Simulation summary

At the PET-OMat-S (machine-learned potential) level, Fe₇Ni (space group Cmmm) shows a volume of 11 Å³/atom. At the PBE+D3(BJ) level, Zn₅S₄Se (space group R3m) shows an electron effective mass of 0.16 m_e. According to PBE+D4, NaLi₂F₃ (space group P2₁/m) (remark: doubtful) has a hole conductivity effective mass (directional harmonic mean) of 3.268 m_e. According to PBE+SOC, PbZnSe2 (space group R-3m) has a volume of 25 Å³/atom.